First-principles data

1. BiGaS3 in Pcca: r2SCAN+rVV10 energy of formation -0.54 eV per atom